DFT results

| Crystal | Symmetry | Method | Remark | Theoretical Eg [eV] |
|---|---|---|---|---|
| RbK2Yb3S6 | C2/m | HSE | doubtful: a missing or small moment may come from starting with too little spin, or none | 0.0 |
| K2TlScCl6 | P4/mmm | r²SCAN | - | 0.0 |